First-principles data

CCSD(T)//ωB97X-D3(BJ) run on the gas-phase dissociative electron attachment e⁻ + HfCl3I → HfCl3⁻ + I (remark: not checked against measurements) finished: thermochemical threshold at 0 K = 2.20 eV
ωB97M-V//ωB97X-D3(BJ) run on gas-phase dissociative ionization e⁻ + NHEt → MeCH=NH + H⁺ + 2 e⁻, parent molecule: ethylaminyl radical (remark: not checked against measurements) finished: thermochemical threshold at 0 K = 14.57 eV
PBE0-D3(BJ)//ωB97X-D3(BJ) run on the gas-phase dissociative electron attachment e⁻ + Rh(MeCp)(C2H4)2 → Rh(C2H4)2⁻ + MeCp (remark: not checked against measurements) finished: thermochemical threshold at 0 K = 2.33 eV
CCSD(T)//ωB97X-D3(BJ) run on gas-phase ion-pair formation e⁻ + SiMeI → SiMe⁺ + I⁻ + e⁻ (remark: not checked against measurements) finished: thermochemical threshold at 0 K = 7.09 eV
CCSD(T)//ωB97X-D3(BJ) run on dissociative electron capture by gaseous ZrCl2(OH)2 to give ZrCl(OH)2 + Cl⁻ (remark: not checked against measurements) finished: thermochemical threshold at 0 K = 1.52 eV
PBE0-D3(BJ)//ωB97X-D3(BJ) run on gas-phase dissociative ionization e⁻ + Ta(NtBu)(NEt2)3 → Ta(NEt2)3 + NtBu⁺ (rearranged) + 2 e⁻ (remark: not checked against measurements) finished: thermochemical threshold at 0 K = 12.14 eV
CCSD(T)//ωB97X-D3(BJ) run on gas-phase reaction e + NS → N⁺ + S + 2e (remark: not checked against measurements) finished: thermochemical threshold at 0 K = 19.21 eV
PBE0-D3(BJ)//ωB97X-D3(BJ) run on the gas-phase dissociative ionization e⁻ + Si(OMe)4 → Si(OMe)3⁺ + OCH3 + 2 e⁻ (remark: not checked against measurements) finished: thermochemical threshold at 0 K = 11.18 eV